Calculated properties

formula & symmetry & method & result \\
\hline
RbKS & P4/nmm, no. 129 & DFT-HSE06 & D_calc 2.545 g/cm³; average nearest-neighbour interatomic distance 3.177 angstrom; lattice parameter along the a axis 5.008 angstrom; c 8.150 angstrom; K-site bond length averaged over the 4 nearest neighbours 3.144 angstrom \\
Pd2AuCu3 & P4/mmm, no. 123 & DFT-r2SCAN & D_calc 12.21 g/cm³; average nearest-neighbour interatomic distance 2.594 angstrom; lattice parameter along the a axis 3.046 angstrom; c 8.804 angstrom; Au-site bond length averaged over the 8 nearest neighbours 2.645 angstrom \\
Ru3IrGeSi3 & R3, no. 146 & DFT-r2SCAN & D_calc 10.04 g/cm³; average nearest-neighbour interatomic distance 2.398 angstrom; lattice parameter along the a axis 6.697 angstrom; c 8.338 angstrom; Ru-site bond length averaged over the 13 nearest neighbours 2.725 angstrom \\
YZn2 & Imma, no. 74 & DFT-PBEsol & D_calc 6.364 g/cm³; average nearest-neighbour interatomic distance 2.691 angstrom; lattice parameter along the a axis 4.403 angstrom; b-axis lattice constant 7.028 angstrom; c 7.409 angstrom; Y-site bond length averaged over the 16 nearest neighbours 3.245 angstrom \\
ZnIn4As4Se & R3m, no. 160 & DFT-r2SCAN & D_calc 5.457 g/cm³; average nearest-neighbour interatomic distance 2.577 angstrom; lattice parameter along the a axis 4.277 angstrom; c 52.06 angstrom; Zn-site bond length averaged over the 4 nearest neighbours 2.548 angstrom \\
YAuZnAl2 & I4mm, no. 107 & DFT-r2SCAN & D_calc 7.112 g/cm³; average nearest-neighbour interatomic distance 2.658 angstrom; lattice parameter along the a axis 4.125 angstrom; c 11.12 angstrom; Au-site bond length averaged over the 5 nearest neighbours 2.554 angstrom \\
Na3AgI3Br & Pm-3m, no. 221 & DFT-r2SCAN & D_calc 4.333 g/cm³; average nearest-neighbour interatomic distance 3.126 angstrom; lattice parameter along the a axis 6.251 angstrom; I-site bond length averaged over the 6 nearest neighbours 3.126 angstrom \\
RbMgAsBrCl5 & P1, no. 1 & DFT-HSE06 & D_calc 2.618 g/cm³; average nearest-neighbour interatomic distance 2.587 angstrom; lattice parameter along the a axis 6.509 angstrom; b-axis lattice constant 6.626 angstrom; c 7.470 angstrom; average distance d_avg from Cl to the 2 nearest atoms 2.507 angstrom \\
Li6Au2IBr3 & C2, no. 5 & DFT-r2SCAN & D_calc 5.205 g/cm³; average nearest-neighbour interatomic distance 2.695 angstrom; lattice parameter along the a axis 6.799 angstrom; b-axis lattice constant 11.81 angstrom; c 6.786 angstrom; conventional-cell β 110.1 degrees \\
In4GaSb3As2 & R3m & DFT-r2SCAN & D_calc 5.553 g/cm³; average nearest-neighbour interatomic distance 2.665 angstrom; lattice parameter along the a axis 4.450 angstrom; c 54.61 angstrom; Sb-site bond length averaged over the 4 nearest neighbours 2.773 angstrom \\
ordered InSb0.5P0.5 & Cm, no. 8 & DFT-r2SCAN & D_calc 5.252 g/cm³; average nearest-neighbour interatomic distance 2.641 angstrom; lattice parameter along the a axis 16.29 angstrom; b-axis lattice constant 4.398 angstrom; c 7.611 angstrom; conventional-cell β 117.5 degrees \\
CuGa2AsSeS & C2221, no. 20 & DFT-r2SCAN & D_calc 5.120 g/cm³; average nearest-neighbour interatomic distance 2.349 angstrom; lattice parameter along the a axis 5.521 angstrom; b-axis lattice constant 16.58 angstrom; c 5.514 angstrom; average distance d_avg from Se to the 4 nearest atoms 2.444 angstrom \\
Al2SnSe & I-42d, no. 122 & DFT-r2SCAN & D_calc 3.882 g/cm³; average nearest-neighbour interatomic distance 2.580 angstrom; lattice parameter along the a axis 5.968 angstrom; c 12.09 angstrom; Se-site bond length averaged over the 4 nearest neighbours 2.565 angstrom \\
Ca5OSe4 & I-4m2 & DFT-HSE06 & D_calc 2.958 g/cm³; average nearest-neighbour interatomic distance 2.689 angstrom; lattice parameter along the a axis 4.600 angstrom; avg. 1NN shell distance (Ca site) 2.716 angstrom \\
Au2TiF6 & P-31m, no. 162 & DFT-r2SCAN & D_calc 7.392 g/cm³; average nearest-neighbour interatomic distance 2.017 angstrom; lattice parameter along the a axis 4.953 angstrom; c 5.876 angstrom; Au-site bond length averaged over the 6 nearest neighbours 2.514 angstrom \\
TiIrBi & F-43m, no. 216 & DFT-r2SCAN & D_calc 12.09 g/cm³; average nearest-neighbour interatomic distance 2.716 angstrom; lattice parameter along the a axis 6.272 angstrom; Ir-site bond length averaged over the 8 nearest neighbours 2.716 angstrom \\